Task: estimate the rev-vdW-DF2 result for the band of the antisymmetric Mo-Cl stretch of Cl bonded to Mo (one mode per cell) at the reacting site after the step O-MoCl4* + H2S → O-MoCl3(SH)* + HCl (earlier: MoCl5 binds at O-H and loses Cl as HCl) on α-cristobalite SiO2(101) with 4.9 single silanols per nm² (1.6 nm² cell) (remark: such values missed their lab check in r2SCAN+rVV10; the product may have lower forms; less sure, as it couples to atoms that were held).
Answer: harmonic wavenumber 369 cm^-1